Within r²SCAN, C-site N impurity at the Lomer edge dislocation with Si core in SiC in #216 (Burgers vector 1/2⟨110⟩, line along ⟨110⟩, glide plane (001), core structure: 5/7 ring, one defect per 12.3 Å of line) (remark: the crystal between the cell's cores is strongly sheared) is found to have a nearest-neighbor distance of N in bulk, q = +1 of 1.91 angstrom and a net charge on the nitrogen atom from Löwdin population analysis, for the bulk defect with total charge +1 of -0.86 e.
N interstitial at the (0001) I2 stacking fault in Zr in #194 was studied in r²SCAN, where its dNN(N), lowest-energy fault site equals 2.224 angstrom, its distance between N and its closest neighboring atom, far from the fault equals 2.245 angstrom and its relaxation volume at a bulk-like site far from the fault plane equals 4.2 Å^3.
Substitutional N on the C site at the 30° Shockley partial dislocation in C in #227 (Burgers vector 1/6⟨112⟩, line along ⟨110⟩, glide plane (111), core structure: glide set, with its core atoms paired along the line, one defect per 10.1 Å of line) was studied in r²SCAN, where its nearest-neighbor distance of N in bulk, q = +1 equals 1.56 angstrom and its net charge on the nitrogen atom from Löwdin population analysis, for the bulk defect with total charge +1 equals 0.00 e.
Within GGA-PBEsol, N interstitial at the 1/2⟨110⟩ edge dislocation in Ir in #225 (Burgers vector 1/2⟨110⟩, line along ⟨112⟩, glide plane (111), one defect per 9.4 Å of line) is found to have a nearest-neighbor distance of N in the bulk of 1.89 angstrom and a Löwdin charge of N in the bulk of -0.59 e.
Within r²SCAN, nitrogen interstitial at the 30° Shockley partial in Ge in #227 (Burgers vector 1/6⟨112⟩, line along ⟨110⟩, glide plane (111), core structure: glide set, with its core atoms paired along the line, one defect per 16.1 Å of line) is found to have a nearest-neighbor distance of N in bulk, q = -1 of 1.78 angstrom and a net charge on the nitrogen atom from Löwdin population analysis, for the bulk defect with total charge -1 of -0.87 e.
Within r²SCAN, N_i at the core of the undissociated screw dislocation in Si in #227 (Burgers vector 1/2⟨110⟩, line along ⟨110⟩, core structure: glide set, reconstructed with a double period, one defect per 15.4 Å of line) is found to have a N nearest-neighbour distance at the dislocation core (q = 0) of 1.73 angstrom, a Loewdin partial charge of the nitrogen atom at the dislocation core, for overall defect charge 0 of -0.91 e, a Hirshfeld magnetic moment of N at the dislocation core in charge state 0 of 0.04 μB, a distance of the lowest-energy site from the dislocation core centre, charge state 0 of 2.5 angstrom and an excess Voronoi volume of its most stable site in the clean dislocation core, for charge state 0 of 1.8 %.
Within GGA-PBEsol, N interstitial at the 1/2⟨111⟩ edge dislocation in W in #229 (Burgers vector 1/2⟨111⟩, line along ⟨112⟩, glide plane (110), one defect per 7.7 Å of line) is found to have a dNN(N) at the dislocation core of 2.05 angstrom, a Löwdin atomic charge of N at the dislocation core of -0.64 e, a core-centre distance of the minimum-energy site of 2.4 angstrom and an excess Voronoi volume of the lowest-energy site, evaluated in the undecorated dislocation core of 11.0 %.